## Hf3Se3S2Te (P1)
DFT (LDA) results
remark: doubtful: it includes the strain energy of another functional's geometry
formation energy referenced to the R3 phases of Hf3Se5Te and Hf3S5Te: -0.222 meV atom⁻¹